Computed values

We ran r2SCAN+U on CaFeO(AsO4) (P-1) and found that its bulk modulus is 111 GPa. When Cu3SI (P21) is calculated with r2SCAN+rVV10, the bulk modulus is 34 GPa. When TbVO3 (Pnma) is calculated with r2SCAN+U (remark: 4f moments left out), the magnetization M is 0.00 μB/atom. When the (0 1 0) TiReB surface (Cmcm) is calculated with r2SCAN, the E_surf is 3.48 J/m².